{"formula": "O5Sc2Sn(310) surface", "sg": "#15", "xc": "band alignment (HSE06, as a correction to r2SCAN)", "remark": "about 0.5 eV more on a face of like energy", "barrier for electrons from InP by HSE06 [eV]": 1.85}
{"formula": "O5Pb2W(11-1) surface", "sg": "#12", "xc": "band alignment (HSE06, as a correction to r2SCAN+U)", "barrier for electrons from InP by HSE06 [eV]": 2.24, "barrier for holes from InP by HSE06 [eV]": 0.40, "limiting barrier from InP by HSE06 at the most stable face [eV]": 0.40}
{"formula": "CaMo2O4(100) surface", "sg": "#119", "xc": "band alignment (HSE06, as a correction to r2SCAN)", "barrier for electrons from InP by HSE06 [eV]": -0.22, "barrier for holes from InP by HSE06 [eV]": 0.64, "limiting barrier from InP by HSE06 at the most stable face [eV]": -0.22}
{"formula": "clinopyroxene GeMgO3(110) surface", "sg": "#15", "xc": "band alignment (HSE06, as a correction to r2SCAN)", "barrier for electrons from InP by HSE06 [eV]": 0.63, "barrier for holes from InP by HSE06 [eV]": 2.61, "limiting barrier from InP by HSE06 at the most stable face [eV]": 0.63}